At the r2SCAN level, a neutral Ge vacancy (site 2 of 2) in 4H-GeC (P63mc) (32-atom cell) shows a computed energy gap between occupied and unoccupied states of 0.000 eV.